bismuth tantalate (BiTaO4) [I41/amd]; r²SCAN; enthalpy of formation -2.27 eV per atom
NaLaSnO4 [P4/nmm]; r2SCAN+D3(BJ); CBM effective mass 0.43 m0
δ-AuSn; HSE06; lowest zone-centre optic mode frequency (negative when imaginary) 50.15 cm⁻¹
CaZnOS [P63mc]; PBEsol; lowest zone-centre optic mode frequency (negative when imaginary) 70.98 cm⁻¹; κl,avg (300 K) 6.530 W/m·K; 300 K lattice thermal conductivity (LTC) transverse to the c axis 7.152 W/m·K; κph ∥ c at room temperature 5.286 W/m·K; isotopically pure lattice thermal conductivity κ_pure at room temperature, averaged over x, y and z 6.666 W/m·K
ZrV2B2 [I4/mmm]; PBEsol; compression modulus 223 GPa
YSc2InN4 [R3m]; PBEsol; lowest zone-centre optic mode frequency (negative when imaginary) 99.40 cm⁻¹; mean high-frequency relative permittivity 10.05; long-wavelength refractive index n∞ averaged over polarisation directions 3.170
GeBi4Te7 [P-3m1], -1.6% strain applied along the [11-20] axis; rVV10; ΔE vs. the undeformed cell 1.376 meV/atom; uniaxial tensile stress (negative in compression) -0.795 GPa
BaPbSO6 [P312]; r²SCAN (remark: without LO-TO splitting); ω_max(Γ) 708 cm⁻¹